Task: estimate the r²SCAN result for an O atom (bonded to 1 In and 2 Ga; 2.94 Å from the defect) at an O vacancy holding one H (charge -1; as H on metal; the missing O was bonded to 1 In and 2 Ga; nearest metals Ga at 1.6 Å, In at 1.7 Å, Ga at 2.2 Å, Ga at 3.3 Å and In at 3.4 Å) in amorphous In-Ga oxide (In:Ga = 1:5) (remark: such values missed their lab check; a learned potential made the glass; metals trap two of the electrons, and in HSE06 such forms are almost never as stable as charge +1; includes a lasting rearrangement of the glass).
Answer: quadrupole coupling C_Q of ¹⁷O 4.69 MHz and field-gradient asymmetry η 0.38

Task: estimate the RPBE//r2SCAN+rVV10 result for Cl-substituted, OH-terminated amorphous Al₂O₃ (rearranged, 3.6 OH nm⁻² replaced) (1.11 nm² cell) (remark: a rebuilt layer, which a real surface needn't reach; one patch of a glass that a learned potential made).
Answer: shift of the vacuum level from the unmodified surface (against the potential deep in the slab) 2.48 eV

Task: estimate the HSE result for Os on Zr's site in monoclinic ZrO2 in P21/c (charge -1, spin 1/2, about C1 symmetry, nucleus: Zr with 7 O at 2.04 to 2.29 Å, 3.34 Å from the atom with the most spin) (remark: not checked against measurements).
Answer: quadrupole coupling eQVzz/h of ⁹¹Zr -25.9 MHz and field-gradient asymmetry η 0.24

Task: estimate the HSE result for a complex of P incorporated on the Si sublattice and La incorporated on the Zr sublattice in ZrSiO₄ in No. 141 (in its lowest form at each charge) (remark: not checked against measurements).
Answer: relaxation volume (charge +1, Fermi level at the valence band top) 16.7 Å³ and relaxation volume (charge +1, Fermi level at the conduction band bottom) 21.1 Å³

Task: estimate the r2SCAN+rVV10 result for the etch step (*Ge)(*GeH)2GeI + HI(g) → (*GeH)2GeI2 + *GeH (HI breaking the Ge-Ge back bond) on Ge(110), with one H on each top Ge atom (1.36 nm² cell).
Answer: zero-point correction to the adsorption energy before reaction 0.02 eV

Task: estimate the r2SCAN+rVV10 result for rock salt AlN with P on 2.08% of the anion sites (stress-free, Al48PN47 cell).
Answer: effective coordination number of Al 5.9, mean bond length of Al 2.027 Å, effective coordination number of N 5.9, mean bond length of N 2.024 Å, effective coordination number of P 6.0 and mean bond length of P 2.197 Å

Q: What does LC-ωPBE-D3(BJ)/SMD//B3LYP-D4 give for the wet-etch step in which H₃PO₄ in water breaks the Si-O bond of the SiO₂ cluster model Si(OSiH₃)₂(OCH₃)-OSiH₃ (3 further explicit waters, etchant at 1 mol/L, an alternative to the lowest path found, associative path) (remark: this method missed its lab check)?
A: The Gibbs energy barrier at 25 °C (largest rise from the reactants or any minimum reached first) is 71.1 kJ/mol.

Q: What does optB86b-vdW on r2SCAN geometries give for Sb incorporated on the C sublattice in NbC in No. 225 (remark: not checked against measurements)?
A: The solution energy (against bulk Sb and diamond) is 6.95 eV.

Q: What does PBEsol on HSE06 geometries give for Pt incorporated on the Ti sublattice in tetragonal SrTiO₃ in No. 140 (charge +1, spin 1/2, about C1 symmetry, nucleus: Sr with 12 O at 2.64 to 2.86 Å, 3.38 Å from the atom with the most spin) (remark: some of the distortion may be the host's own; the isotropic part lacks core polarization)?
A: The isotropic ⁸⁷Sr hyperfine coupling a is -0.87 MHz and the axial ⁸⁷Sr hyperfine coupling b (A∥ = a + 2b) is -0.35 MHz.

Task: estimate the r2SCAN on HSE06 geometries result for a complex of Y incorporated on the Zr sublattice and N incorporated on the O sublattice in HfZrO₄ in No. 7 (polar orthorhombic phase, Hf and Zr in alternate (001) planes, charge +3, spin 1/2, on the O site with 1 Hf and 2 Zr at a mean 2.11 Å, about C1 symmetry, nucleus: Hf with 6 O at 1.98 to 2.24 Å and 1 N at 2.25 Å, 2.25 Å from the atom with the most spin) (remark: the isotropic part lacks core polarization).
Answer: isotropic ¹⁷⁷Hf hyperfine coupling a -12.3 MHz and axial ¹⁷⁷Hf hyperfine coupling b (A∥ = a + 2b) 4.73 MHz

Q: What does RPBE//rev-vdW-DF2 give for the reaction SiCH3* → CH3* + Si* on Co/Si-terminated CoSi2(110)?
A: The activation barrier from the adsorbed reactant is 1.70 eV.

Task: estimate the rev-vdW-DF2 result for AlH₂Br(ads) → AlH₂(ads) + Br(ads) on Al-terminated D023-ZrAl₃(110) (remark: this method puts whole depositions too far uphill).
Answer: reaction energy (each species adsorbed separately) 0.09 eV

Task: estimate the DD-RSH-CAM result for Cr incorporated on the Al sublattice in GaAlSb₂ in No. 115 (an ordered alloy) (remark: this method missed its lab check).
Answer: highest stable charge 0.00 e and lowest stable charge -1 e

Task: estimate the PW6B95-D3(BJ)//ωB97X-D3(BJ) result for the gas-phase ligand exchange Nb((CH3)3CN)(N(CH3)2)3 + AlH(CH3)2 → NbH((CH3)3CN)(N(CH3)2)2 + Al(N(CH3)2)(CH3)2 (remark: not checked against measurements).
Answer: reaction enthalpy at 298 K -6.2 kJ/mol

Q: What does RPBE on r2SCAN geometries give for Na migration by the vacancy mechanism in RuSi in Pm-3m (on Si's site, paired with a vacancy of Si) (remark: not checked against measurements; may not be converged with the cell's size)?
A: The solute-vacancy binding energy (positive if they attract) is -0.30 eV.

Task: estimate the GGA-PBEsol result for a 2-atom Mg cluster on Ag(111) (lowest form found, unreacted with the surface) (remark: the same calculation in r2SCAN+rVV10 missed its lab check).
Answer: binding energy per atom against isolated adatoms (positive if bound) -0.03 eV, energy to detach one atom as an isolated adatom -0.06 eV, energy per atom relative to the bulk metal 0.12 eV and binding energy per atom against free atoms (positive if bound) 1.59 eV

Q: What does DFT-LDA give for monoclinic P21/c HfO₂ co-doped with Ca (3.12%) and W (3.12%) on the cation sublattice (stress-free, one quasi-random Hf30CaWO64 cell)?
A: The mean static permittivity (at fixed strain) is 18.0, the lowest principal static permittivity (at fixed strain) is 14.6, the middle principal static permittivity (at fixed strain) is 18.7 and the highest principal static permittivity (at fixed strain) is 20.6.

Q: What does LAK on r2SCAN geometries give for a Ga atom (bonded to 5 O; 3.64 Å from the defect) at interstitial H (charge -1; as H on metal; nearest metals Ga at 1.6 Å, Zn at 2.1 Å, Zn at 2.8 Å, Ga at 2.9 Å and Zn at 3.5 Å) in amorphous Ga-Zn-O with Ga:Zn = 2:1 (remark: such values missed their lab check; a learned potential made the glass; usually not the lowest form at this charge; includes a lasting rearrangement of the glass)?
A: The quadrupole coupling C_Q of ⁷¹Ga is 25.0 MHz.

Task: estimate the RPBE ΔSCF on r2SCAN+rVV10 geometries result for a surface Ni atom (bonded to 2 H and 9 Ni; 0.1 Å above the adsorbate-free surface's top heavy atom) beside the adsorbed product of the step H2 → H* + H* (H2 dissociates at a bond to H) on bare Ni(111) slab (coverage 1.20 per nm²) (remark: its calibration, in a metal, may not carry over; the product may have lower forms; about the mean of a spin-split line).
Answer: core-level Ni 2p3/2 binding energy (from the Fermi level, calibrated to one measured line) 852.04 eV

Q: What does r2SCAN+rVV10 give for Zn-substituted wurtzite BeO (25% cation-site substitution) (stress-free, one quasi-random Be36Zn12O48 cell) (remark: not checked against measurements)?
A: The longitudinal sound speed along c at open circuit is 9.69 km/s.

Task: estimate the r2SCAN+rVV10 result for AlN (wurtzite), Mg content 8.33% and Ti content 8.33% of cation sites ((0001) film at -1% biaxial strain, one quasi-random Al40Mg4Ti4N48 cell, uniform polarization reversal through the layered hexagonal structure).
Answer: mean travel of the anions relative to the cations 1.188 Å and effective charge of an anion over its travel -2.97 e

Task: estimate the r²SCAN result for an O atom (bonded to 3 In and 1 Ga at 2.00 to 2.40 Å) in amorphous In-Ga-Zn oxide (In:Ga:Zn = 2:1:2) (defect-free, quenched sample 7) (remark: such values missed their lab check; a learned potential made the glass).
Answer: quadrupole coupling C_Q of ¹⁷O 2.19 MHz and field-gradient asymmetry η 0.42

Task: estimate the LAK on r2SCAN geometries result for Zn₂SnO₄ (P₄₁₂₂) with Ti at 6.25% of the Sn positions and a dopant density of 7.7×10^20 cm^-3 (periodic array of neutral dopants, at the undoped r2SCAN lattice, no spin-orbit coupling) (remark: not checked against measurements).
Answer: mean energy of the lowest Ti d level in the conduction band (above the valence band edge) 3.65 eV, bottom of the lowest Ti d level in the conduction band (above the valence band edge) 3.48 eV, top of the lowest Ti d level in the conduction band (above the valence band edge) 3.78 eV, filling of the lowest Ti d level in the conduction band 0.0 % and share on Ti of the lowest Ti d level in the conduction band 77 %

Q: What does ωB97M-V/SMD//B3LYP-D4 give for Si–N bond cleavage in Si(NH₂)₂(OH)-NH₂ (silicon nitride cluster model) via acid hydrolysis with aqueous H₃O⁺ (3 further explicit waters, etchant at 1 mol/L, associative path) (remark: this method missed its lab check; in ωB97M-V/SMD it lies below a neighboring minimum, so is no barrier from that side)?
A: The Gibbs energy of the second transition state relative to the separated reactants (H transfer, 25 °C) is -9.6 kJ/mol and the Gibbs energy of the third transition state relative to the separated reactants (2 H transfers, 25 °C) is -5.5 kJ/mol.

Q: What does r2SCAN+rVV10 give for the reaction Si-O + HBr → Si-Br + H-O of one molecule with one Si-O bond in amorphous La2Si2O7 (at one 1.68 Å bond picked for a low transition state, with the attacked Si bonded to 4 O, and the leaving O to 2 Si and 1 La at angles of 115° and 122° to the bond) (remark: a learned potential made the glass; the molecule splits at another bond first)?
A: The computed gap of the cell at Γ (in the product) is 4.38 eV.

Q: What does r2SCAN+rVV10 give for the reaction NH3(g) + CH3* → NH2* + CH4(g) (exchange with a surface group; the molecule's H atom bonds to the surface group's C atom, and the rest of the molecule stays on the surface) at a surface B atom next to N on otherwise bare GaN(101̄0) (a neighbouring N bears H, 1.32 nm² cell) (remark: not checked against measurements)?
A: The adsorption energy before reaction (negative if bound) is -1.68 eV, the reaction energy (from the separated reactants to the separated products) is -0.72 eV, the reaction energy (from the separated reactants to the adsorbed products, before desorption) is -1.01 eV and the desorption energy of the gaseous product is 0.30 eV.

Q: What does DFT-LDA give for rock salt ZnO with Na on 8.33% of the cation sites and Sc on 8.33% of the cation sites (stress-free, one quasi-random Zn40Na4Sc4O48 cell) (remark: not checked against measurements)?
A: The lattice constant a is 4.247 Å.

Task: estimate the r²SCAN result for an O atom (bonded to 3 Ga; to 3 Ga and 1 Zn without the defect; 2.11 Å from the defect) at interstitial H (charge -1; as a hydroxyl; nearest metals Zn at 2.3 Å, Ga at 2.3 Å, In at 2.5 Å, Ga at 2.8 Å and Ga at 3.0 Å) in amorphous mixed oxide of indium, gallium and zinc in the atomic proportions 1:4:1 (remark: such values missed their lab check; a learned potential made the glass; metals trap two of the electrons, and in HSE06 such forms are almost never as stable as charge +1).
Answer: quadrupole coupling C_Q of ¹⁷O 4.59 MHz and field-gradient asymmetry η 0.38

Task: estimate the RPBE//rev-vdW-DF2 result for the reaction Cu(P(CH3)3)(acac)* + O* → Cu(P(CH3)3)* + CH3C(O)2CHC(CH3)O* on Cu(111) (acac: acetylacetonate) (remark: this method puts whole depositions too far uphill).
Answer: reaction energy (each species adsorbed separately) 0.68 eV

Task: estimate the optB86b-vdW on r2SCAN geometries result for vacancy-assisted Ca migration in IrSi in No. 62 (on Si's site, paired with a vacancy of Si, axes b < a < c, rich limits set by the pure elements or spontaneous vacancies, ignoring other compounds) (remark: the same calculation in r2SCAN missed its lab check; the whole cell distorts, so it may depend on the cell's size; may not be converged with the cell's size; an upper bound; diffusion in real samples may be far faster).
Answer: activation energy of diffusion with equilibrium vacancies (Ir-rich) 2.61 eV and activation energy of diffusion with equilibrium vacancies (Si-rich) 3.91 eV

Q: What does PBEsol on r2SCAN geometries give for Rh migration by the vacancy mechanism in MoC in P-6m2 (on Mo's site, paired with a vacancy of Mo) (remark: the same calculation in r2SCAN missed its lab check)?
A: The activation energy of diffusion at a fixed vacancy concentration is 3.05 eV.

Task: estimate the HSE result for a complex of a Ga vacancy defect and B incorporated on the Ga sublattice in zinc-blende GaAs in No. 216 (charge -2, spin 1/2, about Cs symmetry, nucleus: Ga with 4 As at 2.45 to 2.49 Å, 6.1 Å from the atom with the most spin, mean of 2 alike) (remark: the isotropic part lacks core polarization).
Answer: isotropic ⁶⁹Ga hyperfine coupling a 45.3 MHz and axial ⁶⁹Ga hyperfine coupling b (A∥ = a + 2b) 5.41 MHz